DFT results

GaAlNSb (space group Pmm2) / DFT (PBE) / lowest optical phonon frequency at Γ (imaginary shown as negative): 97.18 1/cm
Mo4S3Se5 (space group P3m1), ordered, space group P3m1, 25% unlike pairs / PET-MAD-S 1.6+D3(BJ) (machine-learned potential) / heat of formation: -0.86 eV per atom
Pd3Fe (space group Pm-3m), lattice fixed to that of Ni3Fe / DFT-LDA / magnetic moment per atom: 0.92 μB/atom [observed: unstrained Pd3Fe (Cu3Au type (L1_2), Pm-3m): saturation moment per atom = 0.975 μB]
ZrNbCN (space group P4/mmm), -0.5% [001] uniaxial strain / DFT (PBEsol) / mean ε_trans: 0.072 %
Y2PbTiO6 (space group R32) / DFT (r2SCAN) / directionally averaged hole effective mass (harmonic mean): 4.275 m_e
InAlAsBi (space group P3m1) / DFT (PBE) / lowest optical phonon frequency at Γ (imaginary shown as negative): 27.10 1/cm
W2TiGeSi5 (space group I4mm) / RPBE (remark: doubtful: it includes the strain energy of another functional's geometry) / heat of formation: -0.28 eV per atom
CoNi2Ru (space group Cmmm) / MACE-MPA-0 (machine-learned potential) / heat of formation: 0.14 eV per atom